Ir2LuSi in R-3m was studied in PBE, where its volume equals 16.6 Å^3/atom. Experiment gives Zr2Si (C16, I4/mcm) a density of 5.96 g/cm³ (calculated from X-ray cell). Zr2Si in Pnma (non-spin-polarized) was studied in r2SCAN, where its D_calc equals 5.87 g/cm^3, its E_coh equals 6.05 eV atom⁻¹ and its density of states at the Fermi level equals 0.869 per eV per atom. CrLiO3F in P63mc was studied in r2SCAN+rVV10, where its D_calc equals 3.06 g/cm^3, its energy relative to the most stable decomposition products equals 73 meV/atom and its E_coh equals 4.60 eV atom⁻¹. Within r2SCAN, KFeCuAs2 in I-4m2 is found to have an energy of the lowest non-ferromagnetic order relative to the ferromagnetic state of -218 meV per magnetic atom.